DFT results

[r²SCAN on HSE06 geometries] wurtzite AlN [P6_3mc], defect pair of a Ge atom occupying an Al lattice site and a Si atom occupying an Al lattice site, charge -1, spin 1/2, about Cs symmetry, nucleus: N with 4 Al at 1.87 to 1.91 Å, 3.39 Å from the atom with the most spin, mean of 2 alike (remark: this charge is never the stable one; in a test radical the isotropic part was over 25% off the all-electron value): a_iso(¹⁴N) = 11.2 MHz, nitrogen-14 anisotropic hyperfine parameter (A∥ − a)/2 = 1.16 MHz